Calculated properties

Formula, Space group, Theory, Arithmetic mean of the Voigt and Reuss shear moduli [GPa], VRH Young's modulus [GPa], Elastic constant C11 [GPa], Elastic constant C12 [GPa], Elastic constant C13 [GPa], Elastic constant C33 [GPa]
tetragonal Sr2MgLi, "P4mm, #99", PET-OMAD-S (machine-learned potential), 10.13, 24.71, 26.76, 7.24, 9.79, 25.11